## NF3 adsorbed on TiN(111) with a full monolayer of NH at the next N lattice sites, coverage 1.08 per nm², reacted: split into NHF2 (with H from the surface, unbound) and F (on Ti), 1 F-N bond opened
rev-vdW-DF2 results
remark: not checked against measurements; an idealized termination; other products may be lower
reactive adsorption energy relative to the gas-phase molecule (negative = exothermic): -2.59 eV

## amorphous indium-zinc oxide (1:2 In:Zn), In atom (bonded to 6 O; 3.63 Å from the defect) at interstitial H (charge -1; as H on metal; nearest metals Zn at 1.7 Å, Zn at 1.7 Å, Zn at 1.8 Å, Zn at 2.8 Å and In at 3.2 Å)
DFT-r2SCAN results
remark: not checked against measurements; a learned potential made the glass; it may ionize in a larger cell; usually not the lowest form at this charge; without the cell's charged background, about 0.2 eV higher per unit of positive charge; with the core hole its sign may differ
initial-state In 1s core-level binding energy shift relative to the In average in the defect-free film: -0.25 eV
initial-state In 1s core-level binding energy shift relative to the same atom in the defect-free structure: -0.20 eV

## β-Si3N4 [P63/m], vanadium substitutional on Si
DFT-r2SCAN results
Bader charge of the V atom in charge state +1: 2.06 e
Bader charge of the V atom in charge state 0: 1.92 e
Bader charge of the V atom in charge state -1: 1.73 e
Bader charge of the V atom in charge state -2: 1.46 e

## an isolated pair of neutral F and Al atoms, lowest electronic state found, relative to the separate atoms
scalar-relativistic PBE0 results
remark: not checked against measurements
pair interaction energy at an interatomic distance of 0.1 Å: 8851.6 eV
pair interaction energy at an interatomic distance of 0.125 Å: 6214.9 eV
pair interaction energy at an interatomic distance of 0.15 Å: 4595.9 eV
pair interaction energy at an interatomic distance of 0.2 Å: 2774.5 eV
pair interaction energy at an interatomic distance of 0.25 Å: 1788.8 eV
pair interaction energy at an interatomic distance of 0.3 Å: 1190.4 eV

## Ru(0001) (clean surface), reaction SiH(NMe2)3 → Si(NMe2)3* + H* (SiH(NMe2)3 = tris(dimethylamino)silane) at a full inhibitor layer of (dimethylamino)trimethylsilane (bound by SiMe3(NMe2) → SiC5H14N* + ½ H2; 1.9 per nm²), less one molecule per cell,, in-plane cell area 1.57 nm²
rev-vdW-DF2//r²SCAN+rVV10 results
remark: not checked against measurements
reaction energy from the separated reactants to the adsorbed products: -1.77 eV

## low-density non-crystalline InGaZnO4 (mass density 4.75 g/cm³), O atom (bonded to 1 Ga and 2 Zn; 3.79 Å from the defect) at interstitial H (charge +1; as a hydroxyl; nearest metals Ga at 2.4 Å, Zn at 2.5 Å, Zn at 2.7 Å, Zn at 2.7 Å and Zn at 3.2 Å)
DFT-r2SCAN results
remark: such values missed their lab check; a learned potential made the glass
C_Q(¹⁷O): 5.61 MHz
quadrupolar asymmetry: 0.35

## a single Al adatom on bare Si(100), with buckled dimers (p(2×2)), unreacted with the surface
HSE06+D3(BJ)//r²SCAN+rVV10 results
remark: the same calculation in r2SCAN+rVV10 missed its lab check; the program warned about an electronic state
adatom adsorption energy vs. free atom, sign chosen so that positive means bound: 3.14 eV

## adsorbate-free Cu(111) surface, ordered monolayer of the thiol C18H38S (R-SH → RS* + ½ H2, R = octadecyl), 3.64 molecules per square nanometre, with 1 in the computational cell
optB88-vdW on rev-vdW-DF2 geometries results
remark: this kind of calculation missed its lab check; without the metal adatoms that real thiolates bind; such changes were mostly too negative; noisy by about 0.05 eV
ΔΦ: -0.97 eV

## B2 TiRh [Pm-3m], r2SCAN structure
r²SCAN + SOC results
remark: the lattice has imaginary phonons at 295 K in one or more functionals
ballistic conductance per unit area across the (001) plane: 1.35 ×10¹⁵ S/m²
ballistic conductance per unit area across the (110) plane: 1.36 ×10¹⁵ S/m²
ballistic conductance per unit area across the (111) plane: 1.38 ×10¹⁵ S/m²

## O interstitial in amorphous In-Ga-O (In:Ga = 1:1), at a site where it rests at charge 0 as a peroxide ion, with O bonded to Ga at 1.93 Å, Ga at 1.94 Å, and O bonded to Ga at 1.98 Å, In at 2.15 Å, Fermi level at the conduction band minimum, against ½O2
DD-PBE0 results
remark: a learned potential made the glass; not checked against measurements, and a related check on crystals missed; one site in one model
defect formation energy E^f[X^q] for q = 0: 1.24 eV

## reaction SiHClI(g) + e⁻ → SiHI(g) + Cl⁻(g)
PBE0-D3(BJ)//ωB97X-D3(BJ) results
remark: not checked against measurements
0 K thermochemical threshold energy: -0.04 eV

## the reaction CH3N* → CH2N* + H* on Al/Ir-terminated IrAl(110)
harmonic transition-state theory on r²SCAN+rVV10//rev-vdW-DF2 results
remark: the same calculation in rev-vdW-DF2 missed its lab check on barriers
log₁₀ of the forward rate constant k_f (s⁻¹) at 200 °C: 6.1
log₁₀ of the forward rate constant k_f (s⁻¹) at 300 °C: 7.3
log₁₀ of the forward rate constant k_f (s⁻¹) at 400 °C: 8.1
log10(k_rev/s⁻¹) at 300 °C, per site at unit coverages: 2.6